First-principles data

Formula  System  Functional  Remark  Energy relative to the main interface site (in place of Si, in the interior of Si) [eV]  Energy relative to the main interface site (in place of Si, in the third atomic layer of Si) [eV]  Energy relative to the main interface site (in place of Si, in the first atomic layer of Si) [eV]  Energy relative to the main interface site (in place of Si, in the interior of β-Si3N4) [eV]
Sb in place of Si at the interface of β-Si3N4 on Si(111)  1.95×10¹⁴ per cm²  HSE06  a nearly equal site gives another shift; an idealized interface; this method failed its lab check  0.49  0.00  0.14  6.08